| compound | case | method | remark | result |
|---|---|---|---|---|
| Mo3Si/AlN (10-10) | - | r2SCAN with HSE06 band edges | this method failed its lab check | electron barrier height 2.74 eV; hole barrier height 2.87 eV |
| cubic Mo3Ga (110)/cubic BAs (110) stack | - | r2SCAN+rVV10 | this method failed a lab check: work of separation | interface separation energy 3.14 J/m2 |
| Pm-3n V3Sn(100) on P42/mnm Bi2MgO6(100) | - | r2SCAN+rVV10 | - | minimum interfacial distance 1.69 angstrom; interface dipole potential -2.24 eV |
| FePb on amorphous SiO2 | - | DFT (r2SCAN) | a learned potential made the glass | effective work function 4.006 eV; vacuum work function of the electrode cleaved from the insulator 3.933 eV; unrelaxed work of separation 0.067 J/m2 |
| WSi2 on ZnSe(110) | - | r2SCAN with HSE06 band edges | this method failed a lab check: a barrier's change between two contacts on one III–V crystal; this method failed a lab check: a barrier's change between two nitrides or other such compounds on Si or Ge | electron barrier height 0.94 eV; hole barrier height 1.35 eV |
| anti-ThCr2Si2-type La2BiO2 (101)/tetragonal MoO2 (100) stack | - | r2SCAN+rVV10 | - | minimum interfacial distance 2.02 angstrom; contact potential difference (CPD) -4.39 eV |
| rock-salt NiO (100) grown on tetragonal MgSiAs2 (001) | - | r2SCAN+rVV10 with HSE06 band edges | - | valence band offset Ev(NiO) − Ev(MgSiAs2) -1.33 eV; conduction band offset Ec(NiO) − Ec(MgSiAs2) 1.54 eV |
| NbGe2/H-terminated diamond (110) | - | DFT (r2SCAN) | - | specific interfacial energy 0.61 J/m2 |
| PtSi3 on a-Al2O3 | - | DFT (r2SCAN) | a learned potential made the glass; this method failed a lab check: effective work function on HfO₂ | effective work function 4.123 eV |
| Fm-3m SrTe(100) on P212121 BaSiO3(001) | - | r2SCAN+rVV10 with HSE06 band edges | - | valence band offset Ev(SrTe) − Ev(BaSiO3) 3.19 eV; conduction band offset Ec(SrTe) − Ec(BaSiO3) -1.07 eV |
| NiAl(110) on HfO2(210) (polar orthorhombic hafnia structure) | - | r2SCAN+rVV10 with HSE06 band edges | - | electron barrier height 2.44 eV |
| cubic TaC (100)/rhombohedral RbLaSe2 (0001) stack | - | r2SCAN+rVV10 | this method failed a lab check: work of separation | interface separation energy 0.23 J/m2 |
| tetragonal BaNb4O6 (001)/PbFCl-type LaSF (001) stack | - | r2SCAN+rVV10 | - | minimum interfacial distance 2.61 angstrom; interface dipole potential -1.63 eV |
| cubic ScN (100)/trigonal CdAs2O6 (10-10) stack | - | r2SCAN+rVV10 | - | interface separation energy 0.98 J/m2; minimum interfacial distance 2.23 angstrom; interface dipole potential -1.89 eV |
| IrSn2/diamond (110) | - | DFT (r2SCAN) | - | specific interfacial energy 4.20 J/m2 |
| tetragonal Ta5Si3 (101)/monoclinic Ta2O5 (100) stack | - | r2SCAN+rVV10 | this method failed a lab check: work of separation | interface separation energy 2.28 J/m2 |
| As substituting for Si at the NiSi(001)/Si(001) interface | 1.12×10¹⁴ cm⁻² | hybrid DFT (HSE06) | an idealized interface; the same calculation in r2SCAN failed its lab check | electron injection barrier at the contact 0.75 eV; φB,p 0.40 eV |
| interface between Ag (111) and Nb2O5 (100) | - | r2SCAN+rVV10 with HSE06 band edges | - | electron barrier height 0.34 eV |
| TiSi/Si (110), with segregated H | - | DFT (r2SCAN) | - | specific interfacial energy 1.33 J/m2 |
| interface between Nb (110) and CaO (110) | - | r2SCAN+rVV10 | this method failed a lab check: a work of adhesion's change between two substrates | work of interfacial separation per unit area 2.17 J/m2; Wad (capped at 2γ_metal) 2.17 J/m2; Young contact angle θY 97 ° |
| tetragonal Zr9S2 (001)/rhombohedral Al2O3 (01-12) stack | - | r2SCAN+rVV10 | - | minimum interfacial distance 2.17 angstrom; interface dipole potential 0.28 eV |
| α-V3S (100)/zinc-blende AlSb (110) stack | - | r2SCAN+rVV10 | - | minimum interfacial distance 2.32 angstrom; interface dipole potential -0.54 eV |
| tetragonal CdGeAs2 (100)/cubic BeSe (100) stack | - | r2SCAN+rVV10 | - | interface separation energy 0.94 J/m2; minimum interfacial distance 2.15 angstrom; interface dipole potential -1.14 eV |
| GaSb0.875As0.125/GaSb, (001) orientation, at the in-plane lattice constant of InAs | - | HSE06 with spin–orbit coupling | - | conduction band offset Ec(GaSb) − Ec(GaAs0.125Sb0.875) 0.162 eV; valence band offset Ev(GaAs0.125Sb0.875) − Ev(GaSb) -0.039 eV; calculated energy gap of GaSb0.875As0.125 0.487 eV; calculated energy gap of GaSb 0.610 eV |